Simulation summary

Formula & Space group & Functional & Lowest q = 0 optical phonon frequency ν$_{opt}$ (minus sign if imaginary) [cm⁻¹] \\
\hline
tetragonal Mo$_4$Ag & I4/mmm, no. 139 & SevenNet-l3i5 (machine-learned potential) & 89.33 \\
TiBiFe2O6 & R3 & PET-OMat-S (machine-learned potential) & 110.2 \\
La3ScAl2O9 & P4/mmm & PET-OMat-S (machine-learned potential) & -144.3 \\
trigonal Mg$_4$SnSiO$_8$ & P3m1, no. 156 & SevenNet-l3i5 (machine-learned potential) & 90.58 \\